compound & system & functional & remark & result \\
\hline
fluorinated monoclinic ZrO₂(1̄11) surface at a F coverage of 18.0 nm⁻² & reaction Zr* + F* + Ga(NMe2)3(g) → Zr(NMe2)* + GaF(NMe2)2(g) at a top Zr atom (originally bonded to 6 F; already out on the surface, 6.4 Å from its lattice site), 1.33 nm² cell of a rebuilt version of the surface & rev-vdW-DF2//r2SCAN+rVV10 & not checked against measurements; includes a rearrangement of the surface; the surface has many rebuilt forms, and lower ones may exist; the surface is metastable, as it has a lower form & reaction energy ΔE for taking up the ligand 0.13 eV \\
Li/Sc co-doped rocksalt ZnO with 4.17% Li and 4.17% Sc on the cation sites & 0 GPa, Zn₄₄Li₂Sc₂O₄₈ quasirandom supercell, single configuration & DFT (PBEsol) & not checked against measurements & a-axis lattice constant 4.268 Å \\
baddeleyite-type hafnium oxide & oxygen-site fluorine adjacent to hafnium-site titanium (F_{O}–Ti_{Hf}), charge +1, on the O site with 3 Hf at 2.04 to 2.14 Å, atom: Hf with 6 O at 2.03 to 2.21 Å and 1 F at 2.18 Å, 2.2 Å from the defect & DFT (r2SCAN) & - & ground-state Bader charge of Hf 2.67 e; defect-induced change in the Bader charge on hafnium 0.02 e \\
Ag at the Σ11(113)[11̄0] STGB in bcc Mo & number of solute atoms per unit GB area = 1.01 nm⁻² & RPBE & the same calculation in r2SCAN missed its lab check & ΔE_seg of the lowest-energy segregation site vs. the most stable bulk Mo site (negative = favourable) -1.40 eV \\